Calculated properties

Formula & System & Functional & Remark & Shortest F–Ir bond length between adsorbate and surface [angstrom] \\
\hline
F atom adsorbed on Ir(111) at a C precoverage of 3.9 nm⁻² & 1.03 nm² cell & rev-vdW-DF2 & the search may have missed a lower arrangement of the layer & 1.95 \\